a C dangling bond (backed by three Si, a C adatom over a second-layer C) near the interface of nitrided SiO2 on the polar faces of 4H-SiC, 0.4 Å into the amorphous SiO2 from interface 1, the Si face, (0001), of 4H-SiC against nitrided SiO2
functional: HSE06
remark: one site in one model
net spin moment (charge state +1): 0.00 μB
length of the C atom's shortest bond, to C (charge state +1): 1.669 Å
intrinsic atomic orbital (IAO) charge of the C atom (charge state +1): -0.65 e

unsupported single-layer h-BN containing one N monovacancy (V_N) with a single He atom on it, at the permeation transition state, relaxed defect with two inequivalent sides, one labeled upper
functional: RPBE-D3(0) on r2SCAN+rVV10 geometries
net spin moment: 1 μB

one S atom on free-standing graphene with a six-atom hole (one ring) whose 6 rim atoms are replaced by N, where it lands
functional: r2SCAN+rVV10
remark: the spin state depends on the k-mesh
net spin moment: 1.95 μB

interstitial H atom in the vicinity of the a-ZrO2/a-SiO2 interface, depth of 1.3 Å in amorphous SiO2 from interface 1, 1 O neighbor(s) in charge state +1, 1 Si neighbor(s) in charge state -1
functional: HSE06
remark: one site in one model; the H stays a proton, with its electrons on the stack's own atoms
net spin moment (charge state 0): 1 μB
length of the H atom's shortest bond, to O (charge state 0): 0.975 Å
intrinsic atomic orbital (IAO) charge of the H atom (charge state 0): 0.34 e
largest Hirshfeld spin of one atom, on Si (charge state 0): 0.52 μB

Si vacancy near the pseudomorphic Si0.75Ge0.25/Si(001) interface, 3.4 Å into the Si0.75Ge0.25 from interface 1, site bonded to 4 Si
functional: HSE06
remark: one site in one model
net spin moment (charge state +1): 1 μB
shortest distance across the vacancy, Si-Si (charge state +1): 2.89 Å
largest Hirshfeld spin of one atom, on Si (charge state +1): 0.39 μB

interface between SiO2 and Si(111), Si dangling bond (backed by three Si, a centre of the Pb family) near the interface, located in Si, interface 2 at a distance of 0.8 Å
functional: HSE06
remark: one site in one model
net spin moment (charge state -1): 0.00 μB
length of the Si atom's shortest bond, to Si (charge state -1): 2.365 Å
intrinsic atomic orbital (IAO) charge of the Si atom (charge state -1): -0.27 e

Ga dangling bond back-bonded to three As atoms near the Al2O3/In0.5Ga0.5As(110) interface, 0.8 Å inside In0.5Ga0.5As from its lower (110) interface with Al2O3 (interface 2)
functional: HSE06
remark: one site in one model
net spin moment (charge state +1): 0.00 μB
length of the Ga atom's shortest bond, to As (charge state +1): 2.429 Å
intrinsic atomic orbital (IAO) charge of the Ga atom (charge state +1): 0.24 e

interstitial Li atom in a-SiOₓ (x = 1.5), q = +1, average of the lowest-energy sites of the cells
functional: r2SCAN
remark: the glass is a bond-switching model
net spin moment: 0 μB

Se atom adsorbed on the surface of a freestanding 1T-HfSe2 monolayer
functional: HSE06
remark: such sites, shapes and spins missed their lab check
net spin moment (charge +2): 0.0 μB
net spin moment (charge +1): 1 μB
net spin moment (charge 0): 0.0 μB
net spin moment (charge -1): 1 μB
net spin moment (charge -2): 0.0 μB

interstitial hydrogen near the interface between Al2O3 and Si(001), 0.2 Å into the Si from interface 2, the lower (001) face of Si against Al2O3, bonded to 1 O at charge +1, bonded to 1 Si at charge -1
functional: HSE06
remark: one site in one model
net spin moment (charge state -1): 0.00 μB
length of the H atom's shortest bond, to Si (charge state -1): 1.516 Å
intrinsic atomic orbital (IAO) charge of the H atom (charge state -1): -0.19 e

free-standing 1T-ZrSe2 monolayer with As at the Se site
functional: HSE06
remark: such sites, shapes and spins missed their lab check
net spin moment (charge -1): 0.0 μB
distance from the As atom to its nearest neighbour, Zr (charge -1): 2.61 Å
Bader charge of the As atom (charge -1): -1.16 e

unsupported single-layer h-BN containing one N monovacancy (V_N) with a single S atom on it, at the permeation transition state, relaxed defect with two inequivalent sides, one labeled upper
functional: rev-vdW-DF2 on r2SCAN+rVV10 geometries
net spin moment: 1 μB

H interstitial near the interface of fully strained Al0.25Ga0.75N on GaN(0001), 0.1 Å into the Al0.25Ga0.75N from interface 2, the N face, (000-1), of GaN against Al0.25Ga0.75N, bonded to 1 Ga + 1 N at charge +1, bonded to 1 Al + 2 Ga at charge -1
functional: HSE06
remark: one site in one model
net spin moment (charge state +1): 0.00 μB
length of the H atom's shortest bond, to N (charge state +1): 1.004 Å
intrinsic atomic orbital (IAO) charge of the H atom (charge state +1): 0.24 e

Cr_Mo–V_Te complex in free-standing monolayer 2H-MoTe2
functional: HSE06
remark: may be a broken-symmetry spin state; such sites, shapes and spins missed their lab check
net spin moment (charge +1): 3 μB
net spin moment (charge 0): 2 μB
net spin moment (charge -2): 4 μB

N_O + H near the interface of amorphous Al2O3 on amorphous InGaZnO4, distance from interface 1 into the amorphous InGaZnO4: 2.5 Å
functional: HSE06
remark: one site in one model
net spin moment (charge state 0): 0.00 μB

substitutional defect B_In in an unsupported InSe sheet one monolayer thick
functional: HSE06
remark: such sites, shapes and spins missed their lab check
net spin moment (charge 0): 0.0 μB
distance from the B atom to its nearest neighbour, Se (charge 0): 2.12 Å
Bader charge of the B atom (charge 0): 0.43 e

Mg substituting for W in free-standing monolayer 2H-WS2
functional: HSE06
remark: such sites, shapes and spins missed their lab check
net spin moment (charge +1): 1 μB
distance from the Mg atom to its nearest neighbour, S (charge +1): 2.50 Å
Bader charge of the Mg atom (charge +1): 1.68 e
distance from the Mg atom to its nearest neighbour, S (charge 0): 2.51 Å
Bader charge of the Mg atom (charge 0): 1.68 e
net spin moment (charge -1): 1 μB

Ge dangling bond with three Ge back-bonds in the near-interface region of Ge(001) covered by Al2O3, at a depth of 0.3 Å in Ge, measured from interface 1 between its upper (001) face and Al2O3
functional: HSE06
remark: one site in one model
net spin moment (charge state -1): 0.00 μB
length of the Ge atom's shortest bond, to Ge (charge state -1): 2.495 Å
intrinsic atomic orbital (IAO) charge of the Ge atom (charge state -1): 0.07 e

an adatom of Hf on free-standing monolayer h-BN
functional: HSE06
remark: such sites, shapes and spins missed their lab check
net spin moment (charge 0): 2 μB
distance from the Hf atom to its nearest neighbour, N (charge 0): 2.55 Å
Bader charge of the Hf atom (charge 0): 0.40 e
net spin moment (charge -1): 1 μB
distance from the Hf atom to its nearest neighbour, N (charge -1): 2.35 Å
Bader charge of the Hf atom (charge -1): 0.27 e

Ge dangling bond bonded to two Si atoms and one Ge atom near the interface between SiO2 and fully relaxed Si0.75Ge0.25(001), 1.4 angstroms inside the Si0.75Ge0.25 from interface 1
functional: HSE06
remark: one site in one model
net spin moment (charge state 0): 1 μB
length of the Ge atom's shortest bond, to Si (charge state 0): 2.353 Å
intrinsic atomic orbital (IAO) charge of the Ge atom (charge state 0): -0.04 e
largest Hirshfeld spin of one atom, on Ge (charge state 0): 0.52 μB

Mo atom adsorbed on the surface of a freestanding 1T-PtS2 monolayer
functional: HSE06
remark: the same atoms are lower as another defect; the spin is unsure; such sites, shapes and spins missed their lab check
net spin moment (charge +2): 4 μB
net spin moment (charge -1): 3 μB

oxygen vacancy complexed with nitrogen in the vicinity of the interface of amorphous Al2O3 with bixbyite-type In2O3(001), in bixbyite In2O3, 2.4 Å from interface 1
functional: HSE06
remark: one site in one model
net spin moment (charge state +2): 1 μB
length of the N atom's shortest bond, to O (charge state +2): 1.351 Å
intrinsic atomic orbital (IAO) charge of the N atom (charge state +2): -0.32 e
largest Hirshfeld spin of one atom, on N (charge state +2): 0.61 μB

interstitial H atom in the vicinity of the a-SiO2/a-InGaZnO4 interface, depth of 1.9 Å in amorphous InGaZnO4 from interface 2, 1 O neighbor(s) in charge state +1, 1 Zn neighbor(s) in charge state -1
functional: HSE06
remark: one site in one model
net spin moment (charge state -1): 0.00 μB
length of the H atom's shortest bond, to Zn (charge state -1): 1.576 Å
intrinsic atomic orbital (IAO) charge of the H atom (charge state -1): -0.48 e

Ta on W's site in free-standing monolayer 2H-WTe2
functional: HSE06
remark: such sites, shapes and spins missed their lab check
net spin moment (charge +1): 0.0 μB
distance from the Ta atom to its nearest neighbour, Te (charge +1): 2.73 Å
Bader charge of the Ta atom (charge +1): 1.31 e
net spin moment (charge 0): 1 μB
distance from the Ta atom to its nearest neighbour, Te (charge 0): 2.74 Å
Bader charge of the Ta atom (charge 0): 1.31 e

near-interface O vacancy with 2 N substituted for 2 O beside it, for amorphous HfO2 on amorphous InGaZn4O7, distance from interface 1 into the amorphous HfO2: 0.2 Å
functional: HSE06
remark: one site in one model; the defect moves or rebonds away from this site
net spin moment (charge state +1): 1 μB
largest Hirshfeld spin of one atom, on N (charge state +1): 0.70 μB

isolated Nb atom on substrate-free 1H-MoS2 single layer with two side-by-side through-thickness S divacancies, at the minimum-energy position
functional: r2SCAN+rVV10
remark: a lower state that displaces an atom of the sheet isn't counted
net spin moment: 1 μB

an O vacancy near the interface of amorphous HfO2 on amorphous InGaZnO4, 0.7 Å into the amorphous InGaZnO4 from interface 1, at a site bonded to 1 Hf + 1 In + 1 Zn
functional: HSE06
remark: one site in one model
net spin moment (charge state 0): 0.00 μB
shortest distance across the vacancy, Hf-In (charge state 0): 3.03 Å

oxygen vacancy near the interface of (0001)-oriented Al0.25Ga0.75N with Al2O3, a-Al2O3/Al0.25Ga0.75N(000-1) N-face, interface 2, 3.9 Å into the a-Al2O3, site bonded to 4 Al
functional: HSE06
remark: one site in one model
net spin moment (charge state +2): 0.00 μB
shortest distance across the vacancy, Al-Al (charge state +2): 2.78 Å

V_O near the a-HfO2/a-In3GaZn2O8 interface, at a depth of 3.3 Å in amorphous HfO2 from interface 1, 4-fold coordinated by Hf
functional: HSE06
remark: one site in one model
net spin moment (charge state +2): 0.00 μB
shortest distance across the vacancy, Hf-Hf (charge state +2): 3.19 Å

O vacancy near the interface of monoclinic HfO2(001) on amorphous SiO2, 0.6 Å deep in the a-SiO2 layer measured from interface 2, bonded to 1 Hf and 1 Si
functional: HSE06
remark: one site in one model
net spin moment (charge state -2): 0.00 μB
shortest distance across the vacancy, Si-Hf (charge state -2): 2.71 Å

V_O with added N near the a-Al2O3/a-InGa3Zn2O8 interface, distance from interface 1 into the amorphous Al2O3: 0.7 Å
functional: HSE06
remark: one site in one model
net spin moment (charge state +1): 0.00 μB
length of the N atom's shortest bond, to O (charge state +1): 1.534 Å
intrinsic atomic orbital (IAO) charge of the N atom (charge state +1): -0.61 e

a Si dangling bond (backed by two Si and one O) near the interface of HfO2/SiO2 on Si(001), 0.5 Å into the Si from interface 4, the lower (001) face of Si against SiO2
functional: HSE06
remark: one site in one model
net spin moment (charge state 0): 1 μB
length of the Si atom's shortest bond, to O (charge state 0): 1.639 Å
intrinsic atomic orbital (IAO) charge of the Si atom (charge state 0): 0.53 e
largest Hirshfeld spin of one atom, on Si (charge state 0): 0.59 μB